ordered Sr$_{2.5}$Ca$_{0.5}$Ag [Immm]
functional: DFT (r2SCAN)
elastic constant (C44): 10.3 GPa
elastic constant (C55): 13.9 GPa
elastic constant (C66): 7.0 GPa

C$_{14}$H$_{28}$CoN$_2$O$_{12}$ [P$\bar{1}$]
functional: r²SCAN+U+rVV10
elastic constant (C11): 27.8 GPa
elastic constant (C12): 8.6 GPa
elastic constant (C13): 12.5 GPa
elastic constant (C22): 35.7 GPa
elastic constant (C23): 30.7 GPa
elastic constant (C33): 68.2 GPa

ZrHfSbAs [P$\bar{6}$m2]
functional: DFT (r2SCAN)
elastic constant (C11): 169 GPa
elastic constant (C12): 79.9 GPa
elastic constant (C13): 92.2 GPa
elastic constant (C33): 190 GPa
elastic constant (C44): 110 GPa

Ti6Ga2C [P4/mmm]
functional: DFT (r2SCAN)
elastic constant (C11): 242 GPa
elastic constant (C12): 87.2 GPa
elastic constant (C13): 93.5 GPa
elastic constant (C33): 200 GPa
elastic constant (C44): 94.8 GPa
elastic constant (C66): 86.0 GPa